DFT results

- monoclinic Nb2MoSe6 (No. 12): rVV10 formation energy -0.68 eV per atom
- triclinic C20H46N2O2Zn2 (No. 2): mBEEF (remark: doubtful: it includes the strain energy of another functional's geometry) formation energy -0.23 eV per atom
- tetragonal Nb4Cr2IrRh (No. 123): OFR2 (remark: doubtful: it includes the strain energy of another functional's geometry) formation energy -0.21 eV per atom
- Zr2GaC (P63/mmc): DFT (r2SCAN) formation energy -0.87 eV per atom
- tetragonal SnZn4SeTe4 (No. 139): DFT (PBEsol) formation energy -0.22 eV per atom
- Au4MnTe4 (I-42m): SCAN (remark: doubtful: it includes the strain energy of another functional's geometry) formation energy -0.20 eV per atom
- tetragonal Al5As4P (No. 82): DFT (PBEsol) formation energy -0.46 eV per atom
- half-Heusler ZrPdPb (F-43m): RPA@r2SCAN formation energy -0.62 eV per atom
- trigonal Hf2TiW3C2 (No. 156): mBEEF formation energy -0.06 eV per atom
- rhombohedral KBiHf2O6 (No. 146): MACE-MPA-0 (machine-learned potential) formation energy -2.85 eV per atom
- AgAl3 (P63/mmc): OFR2 formation energy 0.20 eV per atom
- monoclinic Rb2Si3Te5 (No. 12): PET-MAD-S 1.6 (machine-learned potential) formation energy -0.35 eV per atom
- tetragonal Hf5Se4 (No. 87): DFT (r2SCAN) formation energy -1.06 eV per atom
- tetragonal Ag2TlInS4 (No. 82): PET-OMat-S (machine-learned potential) formation energy -0.30 eV per atom
- monoclinic NaLa2TlSe4 (No. 10): PET-OMat-S (machine-learned potential) formation energy -1.60 eV per atom
- Na3SbTe4 (I-43m): DFT (r2SCAN) formation energy -0.65 eV per atom
- Sr3HfSnO7 (I4mm): DFT (PBEsol) formation energy -2.90 eV per atom
- tetragonal Sr2NiO4 (No. 139), FM ordering: DFT (PBEsol) formation energy -2.05 eV per atom
- monoclinic Mn2Fe2PdNi3 (No. 12): PET-OMat-S (machine-learned potential) formation energy -0.01 eV per atom
- trigonal LaHfSbO6 (No. 149): BLYP formation energy -2.72 eV per atom
- triclinic C38H52N2S2 (No. 2): rVV10 (remark: doubtful: the cell isn't fully relaxed) formation energy -0.16 eV per atom
- cubic MoRuCo4 (No. 216): PET-OMat-S (machine-learned potential) formation energy 0.06 eV per atom
- PdTeSe (P-3m1): HSE06+D3(BJ) formation energy -0.37 eV per atom
- NaPbCoH6 (Cm): DFT-LDA (remark: doubtful: it includes the strain energy of another functional's geometry) formation energy -0.19 eV per atom
- trigonal V3WSi2C6 (No. 156), ordered P3m1 structure with 8% unlike-atom pairs: rMS-RPBEl (remark: doubtful: it includes the strain energy of another functional's geometry) formation energy 0.19 eV per atom
- cubic Cr6AlP (No. 200): hybrid DFT (HSE06) formation energy 0.56 eV per atom
- Ti4AuAsC2 (P-6m2): vdW-DF-cx (remark: doubtful: it includes the strain energy of another functional's geometry) formation energy -0.87 eV per atom
- monoclinic Hf2Ti2Si3 (No. 12): DFT (PBEsol) formation energy -0.63 eV per atom
- hexagonal CdLi5 (No. 189): DFT (PBEsol) formation energy -0.12 eV per atom
- orthorhombic SrGa2Te4 (No. 66): AM05 formation energy -0.76 eV per atom
- triclinic Li2HgSiSeTe3 (No. 1): DFT (PBEsol) formation energy -0.43 eV per atom
- tetragonal CdZn4SSe4 (No. 119): DFT (r2SCAN) formation energy -0.84 eV per atom